First-principles data

monoclinic Ga3Pd2Ba2(100) [C2/m], terminated by Ga over Ba by r2SCAN => WF 2.71 eV
orthorhombic IrMo2B2(221) [Pnnm], terminated by B over Mo2B by r2SCAN => WF 4.94 eV
tetragonal Ga5IrU(100) [P4/mmm], terminated by UIrGa2 over 3 Ga by r2SCAN => WF 4.07 eV
hexagonal RhSc6Te2(0001) [P-62m], terminated by Sc3Te2 over Sc3Rh by r2SCAN => WF 3.32 eV